Computed values

crystal; system; functional; remark; result
shorted FeCAP made of (001)-oriented Pca21 Hf0.5Zr0.5O2 and (100)-oriented, oxygen-terminated RuO2 electrodes; 8 cation planes thick, ordered alloy, rutile RuO2 strained to fit the film, abrupt single-domain model, polarization counted from cubic fluorite, with 1/2 O added for each outermost cation at its top interface, polarized away from the top interface, at the interface that the polarization points toward; r2SCAN+rVV10; "not checked against measurements; the film became distorted at an interface; the film reconstructed here"; "areal number density of film Zr to electrode Ru contacts 7.6 per nm²; d_min(Zr_film–Ru_electrode) 2.97 Å; mean contact distance d(Zr_film–Ru_electrode) 3.25 Å"
short-circuited RuAl(110)/Hf0.5Zr0.5O2(001)/RuAl(110) capacitor with a ferroelectric Pca2_1 film; 8 cation planes thick, ordered alloy, CsCl-type RuAl strained to fit the film, abrupt single-domain model, polarization counted from cubic fluorite, with 1/2 O removed and 1/2 N added for each outermost cation at its top interface, polarized toward the top interface, at the interface that the polarization points away from; r2SCAN+rVV10; not checked against measurements; "areal number density of film Zr to electrode Ru contacts 6.3 per nm²; d_min(Zr_film–Ru_electrode) 2.72 Å; mean contact distance d(Zr_film–Ru_electrode) 3.26 Å; areal number density of film Hf to electrode Ru contacts 6.3 per nm²; d_min(Hf_film–Ru_electrode) 2.77 Å; mean contact distance d(Hf_film–Ru_electrode) 3.32 Å"